Calculated properties

## Hf6TiC5N2 [Cm], neutral Hf vacancy (site 6 of 6), 42-atom cell
DFT (r2SCAN) results
average outward breathing displacement of the defect's nearest neighbours: 0.136 Å
maximum atomic displacement in the host lattice: 0.148 Å

## In4Ga2PAs5 [P1], neutral vacant indium site (site 1 of 4), supercell size: 36 atoms
DFT (r2SCAN) results
average outward breathing displacement of the defect's nearest neighbours: -0.324 Å
maximum atomic displacement in the host lattice: 0.365 Å